compound	space group	system	theory	remark	calculated E_gap [eV]
orthorhombic Ba₄NiBiO₈	No. 65	+4.5% axial strain in the [001] direction	GGA-PBEsol	-	0.00
orthorhombic Sr₂CaSe₃	No. 63	-	GGA-PBEsol	-	1.60
KVCl6	F-43m	+2% uniaxial strain along [111], other dimensions held	RS-DDH	-	2.85
monoclinic CdN₃	No. 14	at p = 12 GPa	HSE06+D3	-	0.94
monoclinic Ca₄Ni₄Al	No. 12	biaxially strained by +1.5% in the (010) plane	HSE	-	0.00
trigonal Sr₂NiPtO₆	No. 164	lattice fixed to that of Ba₂NiPtO₆	LDA+U	-	1.20
orthorhombic CBr₂Se₄	No. 33	uniaxial [010] strain of +1.5%, laterally clamped	r2SCAN+D3(BJ)	doubtful: it relaxed to a cell whose proportions differ from the given one's by over 8%	1.65
Ti4Co3IrP4	P-43m	-	r²SCAN	-	1.20
MgIn2SnN4	I-42m	-	M06-SX	-	1.63
tetragonal Na₂TlNbO₄	No. 121	+2% (110) biaxial strain, out-of-plane dimension fixed	DD-RSH-CAM	-	5.76
trigonal CoNi₂In₃	No. 164	-	DFT-LDA	-	0.00
Y4Cu4Se3STe4	Pm	-	r2SCAN+SOC	-	1.29